DFT results

compound  space group  case  method  remark  result
tetragonal Mn2RuAl3 intermetallic  P4/mmm  -  hybrid DFT (HSE06)  doubtful  min. optical phonon freq. at Γ (imag. as negative) 123.2 cm^-1
monoclinic Y6N3S2O  C2/m  -  r2SCAN+rVV10  -  enthalpy of formation -2.31 eV per atom
monoclinic barium strontium calcium oxide Ba2SrCaO4  P2/m  -  PET-MAD-S 1.6+D3(BJ) (machine-learned potential)  -  VRH shear modulus G 50.91 GPa; Young's modulus E in the Hill approximation 127.4 GPa; VRH Poisson's ratio 0.251; longitudinal sound speed in the polycrystalline material 5.345 km/s; transverse acoustic velocity v_T in polycrystalline form 3.082 km/s; elastic Debye temperature θ_D 388.3 K
HfZrPt2Ga4  Amm2  -  SCAN  doubtful: it includes the strain energy of another functional's geometry  enthalpy of formation -0.93 eV per atom
trigonal MgHg5Se4Te2  P31m  -  r2SCAN+D3(BJ)  -  enthalpy of formation -0.39 eV per atom
CaZrGe2O7  C2  -  DFT (r2SCAN)  -  direction-averaged optical dielectric constant 3.417; orientationally averaged refractive index in the long-wavelength limit 1.849
tetragonal barium gallium aluminum selenide BaGaAlSe4  P4/nbm  -  optB88-vdW  -  volume 29.9 Å³ per atom
orthorhombic In4AsSb3  Pmm2  +1% isotropic strain within the (001) plane  PET-OMat-S (machine-learned potential)  -  volume 35.0 Å³ per atom